First-principles data

Crystal, Space group, Case, Theory, Remark, Result
Ga, Cmcm, -, r2SCAN meta-GGA, -, D(E) averaged from about 0.2 eV below to about 0.2 eV above EF 0.327 states/eV per atom; ⟨vF⟩ 14.55 10⁵ m/s
Mg3ZrPd4, P4/mmm, -, r2SCAN meta-GGA, -, D(E) averaged from about 0.2 eV below to about 0.2 eV above EF 0.487 states/eV per atom
Ta3Mo, "Immm, #71", -, HSE06 hybrid DFT, -, D(E) averaged from about 0.2 eV below to about 0.2 eV above EF 0.757 states/eV per atom; ⟨vF⟩ 5.688 10⁵ m/s
MgScCu2, "Fm-3m, #225", -, OFR2, -, D(E) averaged from about 0.2 eV below to about 0.2 eV above EF 0.642 states/eV per atom; ⟨vF⟩ 5.222 10⁵ m/s
TaNbAl4, F-43m, -, OFR2, -, D(E) averaged from about 0.2 eV below to about 0.2 eV above EF 0.648 states/eV per atom
Mo3Sn, "P4/mmm, #123", constrained to the Ta3Sn lattice, N12, -, D(E) averaged from about 0.2 eV below to about 0.2 eV above EF 1.206 states/eV per atom; ⟨vF⟩ 3.097 10⁵ m/s
CaCo2Si2, I4/mmm, "+3% uniaxial strain along [110], other dimensions held", DFT-LDA, -, D(E) averaged from about 0.2 eV below to about 0.2 eV above EF 0.547 states/eV per atom
FeSi, Pm-3m, -, DFT-LDA, "doubtful: the average over energy may be far from the value at the Fermi level itself, and can even change the other way", D(E) averaged from about 0.2 eV below to about 0.2 eV above EF 0.370 states/eV per atom
SrAuSi, "Pmma, #51", -, rSCAN, doubtful, D(E) averaged from about 0.2 eV below to about 0.2 eV above EF 0.310 states/eV per atom
InTeS, Cmcm, -, WC, -, D(E) averaged from about 0.2 eV below to about 0.2 eV above EF 0.249 states/eV per atom
WCuIrRh, "I-4m2, #119", -, DFT-LDA, -, D(E) averaged from about 0.2 eV below to about 0.2 eV above EF 0.437 states/eV per atom; ⟨vF⟩ 5.726 10⁵ m/s
W2B, I4/mcm, -, HSE06 hybrid DFT, -, D(E) averaged from about 0.2 eV below to about 0.2 eV above EF 0.424 states/eV per atom
BaMnSi, "P4/nmm, #129", -, r²SCAN+D3(BJ)+SOC, -, D(E) averaged from about 0.2 eV below to about 0.2 eV above EF 0.710 states/eV per atom; max. atomic spin moment ms 3.752 Bohr magnetons; largest magnitude of the atomic orbital moment μL 0.005 Bohr magnetons
Mo2PtNi, I4/mmm, -, WC, -, D(E) averaged from about 0.2 eV below to about 0.2 eV above EF 1.028 states/eV per atom; ⟨vF⟩ 3.560 10⁵ m/s
HfZrCdAg, "P4mm, #99", -, HSE06 hybrid DFT, -, D(E) averaged from about 0.2 eV below to about 0.2 eV above EF 0.292 states/eV per atom; ⟨vF⟩ 6.209 10⁵ m/s
Ti3NbC2N2, P4mm, -, r2SCAN meta-GGA, -, D(E) averaged from about 0.2 eV below to about 0.2 eV above EF 0.373 states/eV per atom